PBEsol gives Si: the Si(001) surface with 1 P and 1 H added, and 3 Si removed, structure 2c3e2f an energy referenced to the starting point of -2.30 eV.